amorphous SiO2 with 4.1 × 10¹⁴ OH groups/cm², reaction O-H* + O-Ga(NMe2)2* → (O)2Ga(NMe2)* + HNMe2 (later ligand exchange; following O-H* + Ga(NMe2)3 → O-Ga(NMe2)2* + HNMe2; the grafted Ga is bonded to one O and one OH of the surface), A_cell = 1.45 nm² / rev-vdW-DF2//r²SCAN+rVV10 (remark: r2SCAN+rVV10 missed its lab check on barriers; one patch of a glass that a learned potential made; the starting surface has a lower form) / forward barrier relative to the initial state of the path: 0.00 eV / activation barrier for the reverse reaction, starting from the adsorbed products: 0.10 eV
diamond(001)-2×1, otherwise covered with H, reaction H(g) + F* → HF(g) (abstraction by a radical) at a surface C atom, H on an adjacent C, 1.01 nm² surface cell / HSE06-D3(BJ)//r²SCAN+rVV10 (remark: r2SCAN+rVV10 missed its lab check on barriers) / ΔE‡ (from the adsorbed state): 1.09 eV / apparent activation energy (TS relative to the separated reactants): 1.07 eV / Ea,rev (from adsorbed products): 2.22 eV / ΔE‡_overall, largest rise from any state to a subsequent one, desorption step included: 1.09 eV
Ge(111), with one H on each top Ge atom, etch step (*Ge)3Ge(CH3) + H2O(g) → (*Ge)2Ge(CH3)(OH) + *GeH (H2O breaking the Ge-Ge back bond), 1.25 nm² cell / HSE06-D3(BJ)//r²SCAN+rVV10 with a ωB97M-V cluster correction (remark: r2SCAN+rVV10 missed its lab check on barriers) / barrier height ΔE‡ above the adsorbed pre-reaction complex: 2.30 eV / E(TS) − E(separated reactants): 2.19 eV / Ea,rev: 1.20 eV / effective barrier (largest energy rise from an earlier to a later state along the pathway): 2.30 eV
β-Si3N4(0001) terminated with 6.0 NH2 and 6.0 NH groups per nm², reaction N-Zr(NEtMe)3* + NH3 → N-Zr(NH2)(NEtMe)2* + HNEtMe (co-reactant's ligand exchange; following N-H* + Zr(NEtMe)4 → N-Zr(NEtMe)3* + HNEtMe; the grafted Zr is bonded to one NH and one NH2 of the surface), in-plane supercell area 1.50 nm² / r²SCAN+rVV10 (remark: this method missed its lab check on barriers) / ΔE‡ (from the adsorbed state): 0.93 eV / apparent activation energy (TS relative to the separated reactants): 0.24 eV / Ea,rev (from adsorbed products): 0.27 eV
W(110) with 0.9 Cl/nm² on the terrace, etch step *WCl2 + *Cl → WCl3(g) (the W is an adatom, and takes Cl from the terrace), 1.13 nm² slab cell / rev-vdW-DF2//r²SCAN+rVV10 (remark: not checked against measurements; a higher saddle may lie on the way) / reaction barrier: 1.32 eV
slab of Si(110) whose top-layer atoms are each capped with one H, etch step (*Si)(*SiH)2SiH + H2O(g) + H2O(g) → (*SiH)2SiH(OH) + *SiH + H2O(g) (H2O breaking the Si-Si back bond, with a second H2O as the proton's relay), A_cell = 1.25 nm² / HSE06-D3(BJ)//r²SCAN+rVV10 with a CCSD(T) cluster correction (remark: r2SCAN+rVV10 missed its lab check on barriers; a higher saddle may lie on the way; a lower path may exist; the saddle covers only a later part of the step) / barrier height ΔE‡ above the adsorbed pre-reaction complex: 1.98 eV / E(TS) − E(separated reactants): 1.52 eV
clean Ru(0001), reaction TiCl3* → TiCl2* + Cl* (further dissociation; following TiCl4 → TiCl3* + Cl*; the grafted Ti is bonded to three Ru of the surface), in-plane supercell area 1.01 nm² / RPBE//r²SCAN+rVV10 (remark: not checked against measurements; a higher saddle may lie on the way; the forward barrier counts from a state in which a bond has already changed; the saddle covers only a later part of the step; the starting surface has a lower form) / forward activation energy, maximum minimum-to-transition-state rise: 0.12 eV
(0001) facet of LaF3, ligand transfer F* + HBr → Br* + HF, which hands Br to a top La atom (originally bonded to 9 F), 1.33 nm² slab cell / HSE06-D3(BJ)//r²SCAN+rVV10 (remark: r2SCAN+rVV10 missed its lab check on barriers; a lower path may exist) / barrier height measured from the adsorbed state: 0.05 eV / energy of the transition state relative to the isolated reactants: -0.48 eV / reverse activation barrier relative to the adsorbed products: 0.42 eV
otherwise passivated Si(110):H surface, reaction Ga(CH3)2* + H* → GaCH3* + CH4(g) (elimination from an adsorbed fragment; the group's CH3 leaves with the other site's H) at two bonded surface atoms (Ge-Ga(CH3)2 and Ge-H), A_cell = 1.25 nm² / HSE06-D3(BJ)//r²SCAN+rVV10 with a ωB97M-V cluster correction (remark: not checked against measurements) / energy barrier: 2.16 eV / activation barrier for the reverse reaction, starting from the adsorbed products: 1.48 eV
glassy La2Hf2O7, reaction La-O + H2O → La-OH + H-O of one molecule with one La-O bond, for the bond with the lowest-energy transition state found / r²SCAN on r²SCAN+rVV10 geometries (remark: barely checked against measurements; a learned potential made the glass; probably about 0.2 eV too low, to judge by coupled cluster on molecules; the search is unsure in glasses with a metal; the attacked bond doesn't fully break) / transition-state energy above the molecule's lowest state beside the bond: 0.08 eV
YF3(010), ligand transfer F* + HCl → Cl* + HF, which hands Cl to a top Y atom (originally bonded to 8 F), 1.66 nm² cell / RPBE//r²SCAN+rVV10 (remark: r2SCAN+rVV10 missed its lab check on barriers; a lower path may exist) / barrier height measured from the adsorbed state: 0.52 eV / energy of the transition state relative to the isolated reactants: 0.56 eV / reverse activation barrier relative to the adsorbed products: 0.26 eV
(111) facet of CaF2, ligand transfer F* + HBr → Br* + HF, which hands Br to a top Ca atom (originally bonded to 7 F), 1.52 nm² slab cell / HSE06-D3(BJ)//r²SCAN+rVV10 (remark: r2SCAN+rVV10 missed its lab check on barriers; a barrierless path may exist; a higher saddle may lie on the way; the saddle covers only a later part of the step) / Ea from the initial state of the path: 0.06 eV / energy of the transition state relative to the isolated reactants: -0.46 eV
GaN (10-10) surface, otherwise clean, reaction N2H4(g) + CH3* → N2H3* + CH4(g) (exchange with a surface group; the molecule's H atom bonds to the surface group's C atom, and the rest of the molecule stays on the surface) at a surface Ga atom, H on an adjacent N, 1.32 nm² surface cell / HSE06-D3(BJ)//r²SCAN+rVV10 (remark: not checked against measurements) / ΔE‡ (from the adsorbed state): 2.05 eV / apparent activation energy (TS relative to the separated reactants): -0.06 eV / Ea,rev (from adsorbed products): 0.80 eV
hydroxylated α-Al2O3(0001) with 15.3 bridging OH/nm², reaction O-H* + Mn(iPr-amd)2 → O-Mn(iPr-amd)* + HiPr-amd (first ligand exchange; iPr-amd = N,N'-diisopropylacetamidinato), in-plane supercell area 1.37 nm² / r²SCAN+rVV10 (remark: this method missed its lab check on barriers; crowded by its periodic images) / ΔE‡ (from the adsorbed state): 0.32 eV / apparent activation energy (TS relative to the separated reactants): -1.05 eV / Ea,rev (from adsorbed products): 0.04 eV
pristine bixbyite In2O3(111), etch step CH2F2(g) → CH2F (on 1 O) + F (on 2 In) (CH2F2 breaking its C-F bond), A_cell = 1.78 nm² / HSE06-D3(BJ)//r²SCAN+rVV10 (remark: not checked against measurements) / barrier height ΔE‡ above the adsorbed pre-reaction complex: 1.97 eV / E(TS) − E(separated reactants): 1.38 eV / Ea,rev: 3.43 eV
hydroxylated m-HfO2(001) with 7.6 bridging OH per nm², reaction O-AlEt2* + H2O → O-AlEt(OH)* + C2H6 (co-reactant's ligand exchange; following O-H* + AlEt3 → O-AlEt2* + C2H6; the grafted Al is bonded to two O of the surface), A_cell = 1.06 nm² / RPBE//r²SCAN+rVV10 (remark: r2SCAN+rVV10 missed its lab check on barriers; the barrier may be largely the molecule's release from another site) / intrinsic activation energy (adsorbed state to transition state): 0.69 eV / ΔE‡ relative to separated reactants: 0.37 eV / activation barrier for the reverse reaction, starting from the adsorbed products: 2.44 eV
(111) facet of BaF2, ligand transfer F* + Hacac → acac* + HF, which hands acac to a top Ba atom (originally bonded to 7 F), 1.48 nm² slab cell / r²SCAN+rVV10 (remark: this method missed its lab check on barriers; a lower path may exist) / barrier height measured from the adsorbed state: 0.78 eV / energy of the transition state relative to the isolated reactants: -0.07 eV / reverse activation barrier relative to the adsorbed products: 0.47 eV / max_(i<j) (Ej − Ei) along the reaction path, including desorption: 1.11 eV
clean GaAs(111)A-2×2, reaction Si2H6(g) → SiH3* + SiH3* (dissociative adsorption; SiH3 goes to the Ga atom and SiH3 to the As atom) at two bonded surface atoms (bare Ga and bare As), 1.66 nm² cell / ωB97M-V//r²SCAN+rVV10 (remark: r2SCAN+rVV10 missed its lab check on barriers) / ΔE‡ (from the adsorbed state): 1.77 eV / apparent activation energy (TS relative to the separated reactants): 1.29 eV / Ea,rev: 1.69 eV / overall reaction barrier, maximum energy rise from any state to a subsequent state: 1.77 eV
GaF3(01-12) at its fivefold site, ligand transfer F* + BCl3 → Cl* + BFCl2, which hands Cl to a top Ga atom (originally bonded to 5 F; already with 2 Cl in place of as many F), 2.01 nm² cell / rev-vdW-DF2//r²SCAN+rVV10 (remark: r2SCAN+rVV10 missed its lab check on barriers; a higher saddle may lie on the way; other bonds change too) / barrier height measured from the adsorbed state: 1.69 eV / max_(i<j) (Ej − Ei) along the reaction path, including desorption: 1.69 eV
otherwise clean InP(110), reaction AsH2* → AsH* + H* (decomposition of an adsorbed fragment; the group's H moves to a surface P atom that is three or more bonds from its site) at two bonded surface atoms (In-AsH2 and P-H), 1.47 nm² cell / ωB97M-V//r²SCAN+rVV10 (remark: r2SCAN+rVV10 missed its lab check on barriers) / energy barrier: 1.68 eV / Ea,rev: 0.92 eV
hydroxylated (0001) surface of wurtzite-type ZnO, bearing 5.6 bridging OH groups per square nanometre, reaction O-H* + SnMe4 → O-SnMe3* + CH4 (first ligand exchange), in-plane supercell area 1.08 nm² / HSE06-D3(BJ)//r²SCAN+rVV10 (remark: r2SCAN+rVV10 missed its lab check on barriers; the polar slab has an unscreened field) / forward activation energy, maximum minimum-to-transition-state rise: 0.73 eV
hydrogen-terminated InN(000-1) surface, reaction CH3(g) + H* → CH4(g) (abstraction by a radical) at a surface N atom, fractional H surface coverage 0.75, slab supercell with 1.30 nm² surface area per side / HSE06-D3(BJ)//r²SCAN+rVV10 (remark: r2SCAN+rVV10 missed its lab check on barriers) / ΔE‡ (from the adsorbed state): 0.50 eV / apparent activation energy (TS relative to the separated reactants): 0.24 eV / Ea,rev (from adsorbed products): 0.42 eV
H-terminated Ge(001)-(2×1), reaction BCl3(g) + H* → BCl2* + HCl(g) (exchange with a surface group; the two bonds swap partners) at a surface Sn atom next to Ge, in-plane supercell area 2.56 nm² / HSE06-D3(BJ)//r²SCAN+rVV10 (remark: not checked against measurements) / ΔE‡ (from the adsorbed state): 1.50 eV / apparent activation energy (TS relative to the separated reactants): 0.97 eV / Ea,rev (from adsorbed products): 0.76 eV / ΔE‡_overall, largest rise from any state to a subsequent one, desorption step included: 1.50 eV
(100) facet of LiF, ligand transfer F* + SiBr(CH3)3 → Br* + SiF(CH3)3, which hands Br to a top Li atom (originally bonded to 5 F), 1.18 nm² slab cell / r²SCAN+rVV10 (remark: this method missed its lab check on barriers) / barrier height measured from the adsorbed state: 1.30 eV / energy of the transition state relative to the isolated reactants: 0.97 eV / reverse activation barrier relative to the adsorbed products: 0.70 eV